{"formula": "amorphous SiO2 with 4.1 OH per nm²", "case": "H2O adsorbed on a full inhibitor layer of CF3COOH (bound by CF3COOH + OH* → C2O2F3* + H2O; 3.4 per nm²), 1.45 nm² cell", "xc": "r2SCAN+rVV10", "remark": "one patch of a glass that a learned potential made; the slab has a lower form", "shortest distance from the molecule's O to the surface's H [Å]": 1.61, "shortest distance from the molecule's H to the surface's O [Å]": 1.99, "net Bader charge of the adsorbed molecule [e]": 0.05}
{"formula": "amorphous HfO2 with 6.7 OH per nm²", "case": "reaction O-H* + HfCpCl3 → O-HfCl3* + CpH (HfCpCl3 = trichloro(cyclopentadienyl)hafnium) at a full inhibitor layer of aniline (bound by aniline + OH* → C6H6N* + H2O; 4.2 per nm²), 1.19 nm² cell", "xc": "HSE06-D3(BJ)//r2SCAN+rVV10", "remark": "not checked against measurements; a surface atom is drawn up, over an unknown barrier; from a constrained structure, not a true saddle; one patch of a glass that a learned potential made; the inhibitors move aside, over an unknown barrier", "transition-state energy (relative to the separated reactants) [eV]": 3.22, "activation barrier (from the adsorbed state) [eV]": 3.93, "shift of the transition-state energy by the inhibitor (inhibited less uninhibited surface, each at its best site) [eV]": 4.53}
{"formula": "amorphous Al2O3 surface bearing 7.2 OH groups per nm²", "case": "HfCl4 adsorbed on a full inhibitor layer of bis(dimethylamino)dimethylsilane (bound by SiMe2(NMe2)2 + H* → SiC4H12N* + C2H7N; 1.8 per nm²), 1.11 nm² cell, gas at 10 Pa", "xc": "transition-state theory on r2SCAN+rVV10", "remark": "not checked against measurements; one patch of a glass that a learned potential made; the slab has a lower form; with estimated vibrations", "log10 of the equilibrium fractional coverage by the intact molecule, ignoring reactions (250 °C)": -0.2}
{"formula": "clean TiN(100)", "case": "Mo(CO)6 adsorbed on a full inhibitor layer of aniline (bound by aniline → C6H6N* + ½ H2; 4.5 per nm²), 1.78 nm² cell", "xc": "transition-state theory on optB88-vdW//r2SCAN+rVV10", "remark": "not checked against measurements; with estimated vibrations", "log10 of the rate constant of molecular desorption in s⁻¹ (150 °C)": 12.7}
{"formula": "amorphous Si3N4 with 4.3 NH2 and 4.3 NH per nm², carrying the product of N-H* + CoCp2 → N-Co(C5H5)* + CpH", "case": "reaction Co(C5H5)* + H2 → CoH(C5H5)* + H* (with that H on an atom that held the fragment), 1.16 nm² cell", "xc": "r2SCAN+rVV10", "remark": "one patch of a glass that a learned potential made; the precursor's own reaction is doubtful; the reference surface relaxed to a lower form; the slab has a lower form", "H-N distance at the transition state (a bond that the reaction forms) [Å]": 1.48, "Co-H distance at the transition state (a bond that the reaction forms) [Å]": 1.58, "H-H distance at the transition state (a bond that the reaction breaks) [Å]": 0.99, "lower bound on the transition state's imaginary frequency [cm-1]": 913, "zero-point correction to the transition-state energy (relative to the separated reactants) [eV]": 0.11}
{"formula": "pristine Cu(111)", "case": "reaction AlHMe2 → AlMe2* + H* (AlHMe2 = hydridodimethylaluminium) at a full inhibitor layer of butanethiol (bound by BuSH → C4H9S* + ½ H2; 6.1 per nm²), less one molecule per cell,, 1.48 nm² cell, gas at 10 Pa", "xc": "transition-state theory on optB88-vdW//r2SCAN+rVV10", "remark": "not checked against measurements; with estimated vibrations", "Arrhenius activation energy of the reaction from the adsorbed state (250 °C) [eV]": 0.31, "log10 of the rate constant of the reaction from the adsorbed state in s⁻¹ (250 °C)": 10.2, "log10 of the reverse rate constant in s⁻¹ (250 °C)": 10.1, "log10 of the reaction probability per collision (250 °C)": 0.0}
{"formula": "pristine Ru(0001)", "case": "reaction Ru(tmm)(CO)3 → C7H5O3Ru* + H* (by C-H scission; Ru(tmm)(CO)3 = tricarbonyl(trimethylenemethane)ruthenium) at a full inhibitor layer of 1-octanethiol (bound by OctSH → C8H17S* + ½ H2; 5.7 per nm²), less one molecule per cell,, 1.57 nm² cell, gas at 10 Pa", "xc": "transition-state theory on optB88-vdW//r2SCAN+rVV10", "remark": "not checked against measurements; a higher saddle may lie on the way; assumes that the H is carried off; from a constrained structure, not a true saddle; the inhibitors move aside, over an unknown barrier; the reference layer relaxed to a lower form; the top may be a constrained point on the way into the layer; with estimated vibrations", "log10 of the net rate per site in s⁻¹, ignoring competing reactions (150 °C)": -14.1, "log10 of the net rate per site in s⁻¹, ignoring competing reactions (250 °C)": -11.8, "log10 of the net rate per site in s⁻¹, ignoring competing reactions (350 °C)": -10.1}
{"formula": "bare W(110)", "case": "reaction [C4H9S]* + Mo(NtBu)2(NMe2)2 → NMe2* + [C4H9S]Mo(NtBu)2(NMe2) (Mo(NtBu)2(NMe2)2 = bis(tert-butylimido)bis(dimethylamido)molybdenum) at a full inhibitor layer of butanethiol (bound by BuSH → C4H9S* + ½ H2; 6.1 per nm²), 1.48 nm² cell, gas at 10 Pa", "xc": "transition-state theory on r2SCAN+rVV10", "remark": "not checked against measurements; an inhibitor lifts off the surface, over an unknown barrier; from a constrained structure, not a true saddle; the final products' energy is unknown; with estimated vibrations", "log10 of the net rate per site in s⁻¹, ignoring competing reactions (150 °C)": -103.2, "log10 of the net rate per site in s⁻¹, ignoring competing reactions (250 °C)": -84.7, "log10 of the net rate per site in s⁻¹, ignoring competing reactions (350 °C)": -72.2}
{"formula": "amorphous MoO3 with 4.1 OH per nm² (a model of molybdenum's native oxide)", "case": "reaction Mo(C6H6)2 → C12H11Mo* + H* (by C-H scission, and then H2O leaves to the gas, taking the surface's OH with it), 1.46 nm² cell", "xc": "HSE06-D3(BJ)//r2SCAN+rVV10", "remark": "not checked against measurements; a structure isn't fully relaxed; its electronic state is in doubt; one patch of a glass that a learned potential made; other bonds change too", "reaction energy (from the separated reactants to the separated products, with the surface annealed) [eV]": -0.87}